ordered Rb<sub>0.5</sub>Na<sub>0.5</sub>AgCl<sub>2</sub> (I222) by r2SCAN with spin–orbit coupling => magnitude of the valence-band spin splitting 0.00 meV, valence-band spin-splitting coefficient α 0.07 eV Å, conduction-electron spin splitting 0.00 meV
Tl2CeF6 (Immm) by r2SCAN with spin–orbit coupling => magnitude of the valence-band spin splitting 0.00 meV, valence-band spin-splitting coefficient α 0.00 eV Å, conduction-electron spin splitting 0.00 meV, conduction-band spin-splitting coefficient α 0.00 eV Å
CsNO3 (P31) by r2SCAN with spin–orbit coupling => magnitude of the valence-band spin splitting 2 meV, conduction-electron spin splitting 0.00 meV
PbGaSbO<sub>6</sub> (P-31c) by r2SCAN with spin–orbit coupling => magnitude of the valence-band spin splitting 0.00 meV, valence-band spin-splitting coefficient α 0.00 eV Å, conduction-electron spin splitting 0.00 meV, conduction-band spin-splitting coefficient α 0.00 eV Å
Cs<sub>2</sub>KHfOF<sub>5</sub> (I4mm) by r2SCAN with spin–orbit coupling => magnitude of the valence-band spin splitting 0.00 meV, conduction-electron spin splitting 0.00 meV
TaK2PN4 (I-4) by r2SCAN with spin–orbit coupling => magnitude of the valence-band spin splitting 0.00 meV, conduction-electron spin splitting 59 meV, conduction-band spin-splitting coefficient α 0.36 eV Å
Sr<sub>3</sub>Zr<sub>2</sub>O<sub>7</sub> (I4/mmm) by r2SCAN with spin–orbit coupling => magnitude of the valence-band spin splitting 0.00 meV, valence-band spin-splitting coefficient α 0.00 eV Å, conduction-electron spin splitting 0.00 meV, conduction-band spin-splitting coefficient α 0.00 eV Å
ZnGeP<sub>2</sub> (P-4m2) by r2SCAN with spin–orbit coupling => magnitude of the valence-band spin splitting 0.00 meV, conduction-electron spin splitting 0.00 meV